crystal  symmetry  system  theory  result
TaCuGeSi  P4/nmm  on the lattice of HfCuGeSi  PBEsol  resistivity ρ at 300 K 54.7 micro-ohm cm
stannite-type SnCdCu2S4  -  -1.2% [001] uniaxial strain  PBEsol  volume per atom 20.6 Å³ per atom